Computed values

amorphous InGaZnO4 cooled from the melt at 3 K/ps, Ga atom (bonded to 4 O; 2.69 Å from the defect) at interstitial H (charge -1; as a hydroxyl; nearest metals Ga at 2.4 Å, In at 2.7 Å, Ga at 2.7 Å, In at 2.9 Å and Ga at 3.2 Å) by DFT-r2SCAN (remark: such values missed their lab check; a learned potential made the glass; it may ionize in a larger cell; metals trap two of the electrons, and in HSE06 such forms are almost never as stable as charge +1) => ⁷¹Ga C_Q 12.0 MHz, EFG asymmetry parameter η 0.69